compound & system & theory & remark & transition-state energy relative to the gas-phase reactant [eV] \\
\hline
the reaction AlH(CH3)2* → Al(CH3)2* + H* on Al/Ni-terminated NiAl(110) precovered with 2.4 dmap per nm² & 1.64 nm² cell, dmap: 1-dimethylamino-2-propoxide & rev-vdW-DF2 & this method missed its lab check on clean surfaces' barriers; the layer has a lower arrangement that the search missed; any barrier to entering the layer is left out; only an estimate, as no saddle converged; the top lies below the separated reactants or products & -1.76 \\
reaction Rh(acac)(CO)2* → Rh(CO)2* + acac* on Rh(211) precovered with 1.7 acac per nm² & 1.78 nm² cell, acac: acetylacetonate & optB88-vdW//rev-vdW-DF2 & the same calculation in rev-vdW-DF2 missed its lab check on clean surfaces' barriers; any barrier to entering the layer is left out & -2.64 \\